Computed values

| compound | case | functional | remark | electric quadrupole coupling constant C_Q of the O-17 nucleus [MHz] |
|---|---|---|---|---|
| amorphous InGaZnO4 of low density (4.75 g/cm³) | O atom (bonded to 1 In, 1 Ga and 1 Zn at 1.89 to 2.09 Å), defect-free, quenched sample 6 | r²SCAN with semicore states | such values missed their lab check; a learned potential made the glass | 4.14 |